At the r2SCAN+rVV10 with HSE06 band edges level, trigonal SiO2(01-11) contacted by tetragonal ZrSiS(001) (remark: this method failed a lab check: a barrier's change between two metals on one substrate) shows a ΦBn of 3.26 eV and a ΦBp of 4.61 eV.
According to r2SCAN with HSE06 band edges, IrGe on an AlN(0001) substrate (remark: this method failed its lab check) has a ΦBn of 2.92 eV and a ΦBp of 2.69 eV.
At the r2SCAN meta-GGA level, a film of Sb on a-HfO2 (remark: a learned potential made the glass; this method failed a lab check: effective work function on HfO₂) shows an effective work function (EWF) of 4.480 eV.
According to r2SCAN meta-GGA, a film of crystalline Mo3Ta on a-HfO2, with 2 O/nm² at the interface (remark: a learned potential made the glass) has a Φm,vac (separated metal slab) of 4.825 eV and an unrelaxed work of adhesion of 2.827 J/m².
According to r2SCAN+rVV10 with HSE06 band edges, 1L-MoSi2N4 on an Al(111) electrode (remark: this method failed a lab check: a barrier's change between two contacts, against spectra) has a ΦBn of 0.212 eV and a ΦBp of 2.165 eV.
At the r2SCAN with HSE06 band edges level, PdSn4 on Ge(111) (remark: this method failed its lab check) shows a ΦBn of 0.72 eV and a ΦBp of -0.07 eV.
At the r2SCAN+rVV10 level, cubic ZnGa2O4(110) deposited on tetragonal AlInAs2(112) [zincblende (110)] shows a work of separation of 1.37 J/m², a minimum distance across the interface d_min of 1.80 Å and an interface dipole of 0.21 eV.
According to r2SCAN+rVV10, PtSSe on Mo0.25W0.75Te2 has an interlayer binding energy of 15.80 meV Å⁻², an interlayer distance d of 3.684 Å and an interface dipole of 0.068 eV.